Compound  Space group  Theory  G [GPa]  Tensile modulus [GPa]  Poisson ratio  Density ρ [g/cm^3]  Hydrostatic bulk modulus [GPa]  A_U
CaMnP2O7 (calcium manganese pyrophosphate)  P-1  r2SCAN+U  39.7  100  0.26  3.43  61.3  1.8